When amorphous In-Ga-Zn oxide (In:Ga:Zn = 5:1:3) (defect-free) is calculated with r²SCAN (remark: such values missed their lab check; a learned potential made the glass), the ¹⁷O NMR quadrupolar coupling C_Q (mean absolute value, averaged over 6 melt-quench models) is 3.00 MHz, the smallest site-averaged ¹⁷O C_Q magnitude among 6 quenched models is 2.80 MHz, the site-averaged absolute NQCC (C_Q) of O-17, maximum among 6 quenched structures is 3.11 MHz, the 1σ scatter of the mean absolute C_Q = e²qQ/h of ¹⁷O over 6 quenched samples is 0.12 MHz, the average absolute ⁶⁷Zn quadrupole coupling constant C_Q over 6 quenched models is 20.6 MHz and the mean size of the quadrupole coupling C_Q of ⁶⁷Zn, lowest of 6 quenched samples is 19.5 MHz.